First-principles data

Task: estimate the r²SCAN+rVV10 shifted to the HSE06 gap result for Sr2SnSe4 in P21/c.
Answer: calculated E_onset − E_g 0.23 eV, threshold energy for direct absorption of 10 per micrometer 2.61 eV, direct absorption coefficient at 589 nm 0.73 per μm and ideal solar cell efficiency for a 0.5 μm thick absorber with direct absorption only 19.1 %